First-principles data

crystal  symmetry  theory  remark  excess enthalpy over a mechanical mixture of I4/m Rb<sub>2</sub>KPdF<sub>6</sub> and I4/m Rb<sub>2</sub>KPdCl<sub>6</sub> [meV per atom]
Rb<sub>2</sub>KPdCl<sub>2</sub>F<sub>4</sub>  I4/m  GGA-PBEsol  doubtful: the cell and its end members may not have kept one structure  25.91